| Formula | Symmetry | System | Functional | Result |
|---|---|---|---|---|
| rhombohedral AlGa$_{4}$P$_{2}$As$_{3}$ | R3m | - | PET-OMat-S+D3(BJ) (machine-learned potential) | volume 21.8 Å³/atom |
| orthorhombic Cd$_{4}$SeS$_{2}$Te | Pmm2 | - | GGA-PBEsol | volume 27.6 Å³/atom |
| Cd4S3Te | R-3m | (11-20) surface, 5.8 Å film | r²SCAN | density of states within about 0.2 eV of the Fermi level 0.352 states/eV per atom |
| monoclinic CoZnCa$_{2}$Si$_{4}$O$_{12}$ | C2 | - | GGA-PBEsol | volume 11.0 Å³/atom |